Calculated properties

According to PBE0-D3(BJ)/SMD//B3LYP-D4, the wet-etch step in which aqueous HF2⁻ breaks the Si-H bond of the silicon model cluster Si(SiH3)3-H (1 further explicit water, etchant at 1 mol/L, associative path) (remark: this method missed its lab check; rough, as its top isn't a saddle; with so few waters the barrier may be far off) has a Gibbs energy barrier at 25 °C (largest rise from the reactants or any minimum reached first) of 97.9 kJ/mol and a log10 of the Eyring rate per bond in s⁻¹ (25 °C, 1 mol/L of etchant) of -4.4.

According to PBE0-D3(BJ)/SMD//B3LYP-D4, the aqueous etch step in which H2O cleaves the Ge-Ge bond of Ge(OH)3-GeH3 (cluster model of Ge) with assistance from H3PO4 (3 additional explicit H₂O, etchant at 1 mol L⁻¹, associative reaction path) (remark: this method missed its lab check; ωB97M-V's barriers for Ge and SiGe are far above those from measured etch rates) has a Gibbs energy barrier at 25 °C (largest rise from the reactants or any minimum reached first) of 153.9 kJ/mol and a log10 of the Eyring rate per bond in s⁻¹ (25 °C, 1 mol/L of etchant) of -14.2.

At the LC-ωPBE-D3(BJ)/SMD//B3LYP-D4 level, the aqueous cleavage of the Si-Si bond of Si(OH)3-Si(SiH3)3 (a cluster model of silicon) by water (3 further explicit waters, in pure water, associative path) (remark: this method missed its lab check) shows a Gibbs energy barrier at 25 °C (largest rise from the reactants or any minimum reached first) of 83.2 kJ/mol and a log10 of the Eyring rate per bond in s⁻¹ (25 °C, in pure water) of -1.8.

At the r2SCAN-D4/SMD//B3LYP-D4 level, the aqueous cleavage of the Si-C bond of SiF3-CH2OH (a cluster model of a low-k film, as made or after a plasma) by HF (3 extra explicit H2O, [etchant] = 1 M, associative alternative to the lowest pathway found) (remark: this method missed its lab check) shows a Gibbs energy barrier at 25 °C (largest rise from the reactants or any minimum reached first) of 114.3 kJ/mol.

At the ωB97M-V/C-PCM//B3LYP-D4 level, the aqueous cleavage of the Ga-O bond of Ga(OH)2(H2O)-OSn(OH)3 (a cluster model of an oxide of In, Ga, Zn or Sn, such as IGZO or ITO) by H2O2 (keeping its O-O bond) (extra explicit waters: 3, etchant: 1 M, path: new group binds to the metal first) (remark: this method missed its lab check; the metal has fewer neighbors than in many solids, so may react far more easily than its film; the metal may hold too few waters; ωB97M-V's barriers on metals are below measured ones; forms with a further bridge, which can be much lower, were left out) shows a Gibbs energy barrier at 25 °C (largest rise from the reactants or any minimum reached first) of 54.0 kJ/mol and a log10 of the Eyring rate per bond in s⁻¹ (25 °C, 1 mol/L of etchant) of 3.3.

At the ωB97M-V/SMD//B3LYP-D4 level, the HF-assisted oxidation by H2O2 in water of the Si-Ge bond in a SiH3-GeH3 cluster representing SiGe (3 more H2O in the explicit shell, preassociated etchant at 1 mol/L, alternative to the lowest route, oxidation in one elementary step) (remark: this method missed its lab check; ωB97M-V's barriers for Ge and SiGe are far above those from measured etch rates) shows a Gibbs energy barrier at 25 °C (largest rise from the reactants or any minimum reached first) of 135.0 kJ/mol.

At the PBE0-D3(BJ)/SMD//B3LYP-D4 level, the aqueous oxidation of the In-As bond of In(OH)2(H2O)-AsH2 (a cluster model of InAs) by H2O2 with H3O⁺ (3 further explicit waters, etchant at 1 mol/L, its parts already together, an alternative to the lowest path found, multistep oxidation) (remark: this method missed its lab check; the vibrations don't confirm a saddle; the metal has fewer neighbors than in many solids, so may react far more easily than its film; the metal may hold too few waters; ωB97M-V's barriers on metals are below measured ones) shows a Gibbs energy barrier at 25 °C (largest rise from the reactants or any minimum reached first) of 87.9 kJ/mol.

At the ωB97M-V/C-PCM//B3LYP-D4 level, the aqueous cleavage of the Si-H bond of Si(CH3)3-H (a cluster model of hydrogen-rich SiC or SiCO) by F⁻ (3 extra explicit H2O, [etchant] = 1 M, associative alternative to the lowest pathway found) (remark: this method missed its lab check) shows a Gibbs energy barrier at 25 °C (largest rise from the reactants or any minimum reached first) of 114.3 kJ/mol.

According to ωB97M-V/SMD//B3LYP-D4, the aqueous-phase attack of the HF2⁻ ion that cleaves the Si–N bond of Si(NH2)2(OH)-NHSiH3 (a cluster representing silicon nitride) (2 additional explicit H₂O, etchant at 1 mol L⁻¹, associative reaction path) (remark: this method missed its lab check; probably overstates the barrier, as another protonated group would leave first; ωB97M-V's Si-N barriers are far below those from measured etch rates) has a Gibbs energy barrier at 25 °C (largest rise from the reactants or any minimum reached first) of 70.3 kJ/mol and a log10 of the Eyring rate per bond in s⁻¹ (25 °C, 1 mol/L of etchant) of 0.5.

At the LC-ωPBE-D3(BJ)/SMD//B3LYP-D4 level, the aqueous cleavage of the Si-C bond of Si(OH)-CH2 at a corner of the cage Si4(CH2)6, whose other corners bear H (a cluster model of SiC) by acid hydrolysis with H3O⁺ (3 additional explicit waters, etchant concentration 1 mol/L, direct mechanism with no adduct formation, alternative to the lowest-energy path located) (remark: this method missed its lab check; probably too high, as the hydronium must stay beside the bond) shows a Gibbs energy barrier at 25 °C (largest rise from the reactants or any minimum reached first) of 167.7 kJ/mol.

At the LC-ωPBE-D3(BJ)/SMD//B3LYP-D4 level, the aqueous cleavage of the Ga-N bond of Ga(OH)F(H2O)-NHGa(OH)2(H2O) (a cluster model of GaN) by water (3 further explicit waters, in pure water, hydrolysis) (remark: this method missed its lab check; the metal has fewer neighbors than in many solids, so may react far more easily than its film; the metal may hold too few waters; ωB97M-V's barriers on metals are below measured ones; forms with a further bridge, which can be much lower, were left out) shows a Gibbs energy barrier at 25 °C (largest rise from the reactants or any minimum reached first) of 60.8 kJ/mol and a log10 of the Eyring rate per bond in s⁻¹ (25 °C, in pure water) of 2.1.

At the ωB97M-V/C-PCM//B3LYP-D4 level, Ge–N bond cleavage in GeF3-NH2 (a cluster model of an oxidized germanium nitride surface) by HCl in aqueous solution (reactants plus 3 explicit H2O, preformed etchant complex conc. 1 M, associative mechanism, alt. to lowest path found) (remark: this method missed its lab check) shows a Gibbs energy barrier at 25 °C (largest rise from the reactants or any minimum reached first) of 90.2 kJ/mol.